First-principles data

WNi2 (Immm) was studied in r2SCAN meta-GGA, where its average Bader volume of W equals 13.9 Å3 and its average Bader volume of Ni equals 11.2 Å3.
Within r2SCAN meta-GGA, LaScMnGe₂ (#119) is found to have an average Bader volume of La of 23.6 Å3, an average Bader volume of Sc of 12.1 Å3, an average Bader volume of Mn of 18.2 Å3 and an average Bader volume of Ge of 27.5 Å3.
FeCo₂Ni₉ (#123) was studied in r2SCAN meta-GGA, where its average Bader volume of Fe equals 10.0 Å3, its average Bader volume of Co equals 10.4 Å3 and its average Bader volume of Ni equals 10.9 Å3.
RbBi₄S₆ (#63) was studied in r2SCAN+rVV10, where its average Bader volume of Rb equals 25.9 Å3, its average Bader volume of Bi equals 23.5 Å3 and its average Bader volume of S equals 29.3 Å3.
C20H8CoN6S8 (P-1) was studied in r2SCAN+rVV10, where its average Bader volume of Co equals 11.9 Å3, its average Bader volume of C equals 10.4 Å3, its average Bader volume of N equals 20.2 Å3, its average Bader volume of H equals 6.2 Å3 and its average Bader volume of S equals 23.0 Å3.
BaAu6Si (R-3m) was studied in r2SCAN meta-GGA, where its average Bader volume of Ba equals 25.5 Å3, its average Bader volume of Au equals 23.5 Å3 and its average Bader volume of Si equals 11.1 Å3.
CdTaSbO₆ (#163) was studied in r2SCAN meta-GGA, where its average Bader volume of Cd equals 14.9 Å3, its average Bader volume of Ta equals 9.1 Å3, its average Bader volume of Sb equals 8.9 Å3 and its average Bader volume of O equals 13.8 Å3.
K3Ga2As2 (Immm) was studied in r2SCAN+rVV10, where its average Bader volume of K equals 23.2 Å3, its average Bader volume of Ga equals 24.6 Å3 and its average Bader volume of As equals 42.0 Å3.
Within r2SCAN meta-GGA, Sr₂NiIn₂ (#12) is found to have an average Bader volume of Sr of 22.2 Å3, an average Bader volume of Ni of 23.9 Å3 and an average Bader volume of In of 37.5 Å3.
Within r2SCAN meta-GGA, MgV2Pd9 (P4/mmm) is found to have an average Bader volume of Mg of 5.5 Å3, an average Bader volume of V of 10.0 Å3 and an average Bader volume of Pd of 16.8 Å3.
Within r2SCAN meta-GGA, CaAuSn (Pnma) is found to have an average Bader volume of Ca of 14.3 Å3, an average Bader volume of Au of 30.2 Å3 and an average Bader volume of Sn of 27.4 Å3.
Pd2Au2Zn (C2/m) was studied in r2SCAN meta-GGA, where its average Bader volume of Pd equals 15.6 Å3, its average Bader volume of Au equals 17.9 Å3 and its average Bader volume of Zn equals 11.3 Å3.
Mg₃Pd (#185) was studied in r2SCAN meta-GGA, where its average Bader volume of Mg equals 8.0 Å3 and its average Bader volume of Pd equals 52.8 Å3.
ScZr5C6 (C2/m) was studied in r2SCAN meta-GGA, where its average Bader volume of Sc equals 9.3 Å3, its average Bader volume of Zr equals 11.5 Å3 and its average Bader volume of C equals 14.9 Å3.
Within r2SCAN meta-GGA, PdPt3Zn7 (Cmcm) is found to have an average Bader volume of Pd of 16.6 Å3, an average Bader volume of Pt of 19.7 Å3 and an average Bader volume of Zn of 12.5 Å3.
C₁₆H₁₆CdN₆O₈ (#2) was studied in r2SCAN+rVV10, where its average Bader volume of Cd equals 14.9 Å3, its average Bader volume of C equals 8.9 Å3, its average Bader volume of O equals 15.2 Å3, its average Bader volume of N equals 9.9 Å3 and its average Bader volume of H equals 5.5 Å3.